First-principles data

tetragonal Zr3Se2 (I4/mmm)
functional: r2SCAN+rVV10
formation energy: -1.23 eV/atom

K3NdSm2Se6 (C2/m)
functional: DFT-HSE06
remark: 4f levels left out
calculated smallest direct gap: 3.09 eV

tetragonal CsCmTe4 (P4/nbm)
functional: r2SCAN+rVV10
formation energy: -1.09 eV/atom

monoclinic W2Hg2O7 (P2/c)
functional: DFT-r2SCAN
dNN(W–O): 1.73 Å
dNN(Hg–O): 2.12 Å

monoclinic Ti2AsSe6 (C2/m)
functional: r2SCAN+rVV10
calculated energy gap: 0.00 eV

Pd(BF4)2 (C2/m)
functional: r2SCAN+rVV10
electron DOS mass mde: 37 m_0
Nc at 300 K: 5.8e+21 per cm³
energy offset of the next same-spin conduction band: 0.15 eV
effective mass (holes): 15 m_0
hole DOS mass mdh: 19 m_0
effective density of states in the valence band at 300 K: 2.1e+21 per cm³

NH4F (P-43m)
functional: r2SCAN+rVV10
average partial charge on nitrogen by Bader partitioning: -1.21 e
average partial charge on hydrogen by Bader partitioning: 0.51 e
average partial charge on fluorine by Bader partitioning: -0.82 e

orthorhombic Ag2SiTe3 (Imm2)
functional: r2SCAN+rVV10
imaginary part of the dielectric constant due to interband transitions at 3 eV: 7.6
imaginary part of the dielectric constant due to interband transitions at 5 eV: 9.5